With RPBE + a wind-force scattering model, we obtain for the jump of one solute Cr atom into a neighboring Nb vacancy in niobium (Nb) (space group Im-3m) (hop length 2.86 Å, hop vector (0.5, 0.5, 0.5) in units of the lattice vectors a, b, c) (remark: the same calculation in r2SCAN missed its lab check; its sign is often wrong in transition metals) an electron-wind coefficient K, the wind's effective charge times the resistivity (negative if pushed along the electron flow) (current along the jump) of 63 μΩ cm.
With RPBE + a wind-force scattering model, we obtain for the jump of one solute Pt atom into a neighboring Rh vacancy in rhodium (Rh) (space group Fm-3m) (hop length 2.69 Å, hop vector (0, 0.5, 0.5) in units of the lattice vectors a, b, c) (remark: the same calculation in r2SCAN missed its lab check; the calculated sign isn't robust; its sign is often wrong in transition metals) an electron-wind coefficient K, the wind's effective charge times the resistivity (negative if pushed along the electron flow) (current along the jump) of -17 μΩ cm.
Calculations on the jump of one host Al atom into a neighboring Al vacancy in Al3Ni (space group Pnma) (jump from Al Wyckoff position 8d to an equivalent position, length 2.72 Å, displacement [-0.34, 0.11, 0.27] in units of the cell vectors) with LAK + a wind-force scattering model (remark: the same calculation in r2SCAN missed its lab check; its sign is often wrong in transition metals) yield an electron-wind coefficient K, the wind's effective charge times the resistivity (negative if pushed along the electron flow) (current along the jump) of -122 μΩ cm.
Calculations on the jump of one host Si atom into a neighboring Si vacancy in tantalum disilicide (TaSi2) (space group P6222) (hop length 2.83 Å, hop vector (0.32, -0.37, 0) in units of the lattice vectors a, b, c) with PBEsol + a wind-force scattering model (remark: the same calculation in r2SCAN missed its lab check; the calculated sign isn't robust; its sign is often wrong in transition metals) yield an electron-wind coefficient K, the wind's effective charge times the resistivity (negative if pushed along the electron flow) (current along the jump) of -20 μΩ cm.